DFT results

| formula | space group | method | remark | computed energy gap [eV] |
|---|---|---|---|---|
| MgWCl6 | R-3 | HSEsol | doubtful: the run may have ended in a false, metastable or unconverged electronic or spin state | 0.0 |
| RuCo2GeSi2 | P4mm | HISS | - | 0.0 |